Calculated properties

| Formula | Space group | System | Theory | Remark | Computed band gap [eV] | experiment |
|---|---|---|---|---|---|---|
| ZnMnBa2O2SeS | P3m1, no. 156 | ferromagnetic (0001) planes stacked antiferromagnetically | hybrid DFT (HSE06) | - | 1.91 | - |
| C54H58Si2 | P-1, no. 2 | - | HSE06+D3(BJ) | - | 1.14 | - |
| hexagonal GST-147 | P-3m1, no. 164 | - | hybrid DFT (HSE06) | - | 0.55 | GeSb4Te7 (amorphous): optical gap = 0.5 eV (film, optical transmission) |
| intermetallic Ca2Pd2Zn | Immm, no. 71 | strained +5.4% in shear between [010] and [100] | hybrid DFT (HSE06) | - | 0.00 | - |
| MgSn2PbTe4 | P2/m | - | hybrid DFT (HSE06) | - | 0.26 | - |
| AlBiB2O6 | C2, no. 5 | - | DFT-LDA | - | 3.91 | - |
| InSbF6 | C2/m, no. 12 | -1.5% strain applied along the [100] axis | B3LYP | - | 4.56 | - |
| CdAg2SiS2Se2 | C2, no. 5 | +0.8% strain applied along the [010] axis | hybrid DFT (HSE06) | - | 1.73 | - |
| GeAt2 | P63mc, no. 186 | - | hybrid DFT (HSE06) | - | 1.79 | - |
| Ag15P4S16Cl3 | I-43d | +3% biaxial strain in the (110) plane | hybrid DFT (HSE06) | - | 2.38 | - |
| Ti3Ru4 | I4/mmm | on the lattice of Ti3Cu4 | LDA (VWN) | - | 0.00 | - |
| molybdenum vanadium oxide (Mo3VO8) | Pmm2, no. 25 | - | hybrid DFT (HSE06) | doubtful | 0.00 | - |